Calculated properties

- GdAgAl (space group P-62m): r2SCAN meta-GGA formation energy -0.41 eV/atom
- MgTeO3 (space group P-31m): DFT (PBE) formation energy -1.73 eV/atom
- Ru2TiGe (space group Fm-3m): r2SCAN meta-GGA density 9.73 g/cm³, energy above competing phases -208 meV/atom, cohesive energy 6.05 eV/atom
- Rb2CuAuSe4 (space group P42/mnm): r2SCAN meta-GGA formation energy -0.69 eV/atom
- TaI3Br2 (space group P63/mmc): optB86b-vdW volume 43.0 Å³/atom
- MoReB (space group Ima2): r2SCAN meta-GGA bulk modulus 354 GPa
- ScHfTc2 (space group Fm-3m): r2SCAN meta-GGA formation energy -0.27 eV/atom
- ZrNiAl (space group P-62m): the RPA on formation and cohesion (on PBEsol's orbitals) (remark: from hcp Zr) formation energy by the RPA -0.65 eV per atom
- Cs3CuF6 (space group C2/m): DFT (PBE) volume 21.6 Å³/atom
- foordite (SnNb2O6): HSE06 hybrid DFT theoretical least direct gap 2.57 eV
- Cs2MnF5 (space group P4/mmm): HSE06 hybrid DFT narrowing of the HSE06 gap on aligning the spins 0.91 eV, HSE06 gap with parallel spins 3.25 eV
- NaCuSe (space group P63/mmc): HSE06+D3 theoretical least direct gap 1.44 eV, density 5.04 g/cm³, energy above competing phases 16 meV/atom
- Mn6Ir2N (space group P4/mmm): r2SCAN meta-GGA volume 12.9 Å³/atom
- Na3Mn2Co2P4 (space group I4mm): r2SCAN meta-GGA magnetic moment 0.13 μB/atom
- Sr2MgPoO6 (space group R-3): DD-r2SCANH with spin-orbit coupling theoretical band gap 3.80 eV
- L21 Ru2CrGe: DFT (PBE) largest atomic moment 2.13 μB, magnetisation 0.00 T, size of the spin polarisation at Fermi level 0.0 %, lead of parallel spins over the best other order -54 meV per magnetic atom [experimental value: ordered moment 1.45 μB (Heusler, for Cr, powder neutron diffraction)]